DFT results

compound	case	method	remark	result
dissociation of adsorbed Rh(cyclo[C(CH2)CHCHCHCH]) into Rh* and cyclo[C(CH2)CHCHCHCH]* on Rh(100)	-	r2SCAN+rVV10//rev-vdW-DF2	this method puts whole depositions too far uphill; an adsorbate's ring lies on the surface, and has nearly left its metal	Δ_rE for separately adsorbed species -0.03 eV
otherwise H-covered Ge(001)-2×1	reaction SiH3CH3(g) → SiH2CH3* + H* (dissociative adsorption; SiH2CH3 goes to the Ge atom and H to the Sn atom) at the two atoms of one dimer (bare Ge and bare Sn), 2.56 nm² cell	RPBE//r2SCAN+rVV10	not checked against measurements	reactant adsorption energy (negative if bound) 0.23 eV; energy change on going from the separated reactants to the product -0.51 eV
bilayer of GaSe-type GaInS2 (S-Ga-In-S from the bottom) on PtSe2 with its upper layer shifted 1/6 of the cell's long diagonal from AbC CaaC stacking	stacking written bottom first, anion sites capitalized, strained to a common cell, AbC AbbA stacking sits at 1/3	r2SCAN+rVV10	not checked against measurements	energy relative to AbC AbbA stacking 51.40 meV per unit cell; perpendicular distance between facing atomic planes of neighbouring layers 3.538 Å; potential step ΔV (upper minus lower vacuum) -329.3 mV
S-on-O substitution near the interface between an amorphous Al2O3 overlayer and a MoS2 monolayer	z = 3.6 Å into a-Al2O3 (z = 0 at interface 1), bonding neighbors: 3 Al	HSE06+D3(BJ)	one site in one model	net magnetic moment (spin only) in charge state 0 0.00 Bohr magnetons; minimum bond length at the S atom (S–Al bond), charge state 0 2.198 Å; intrinsic atomic orbital charge, S atom, q = 0 -0.44 e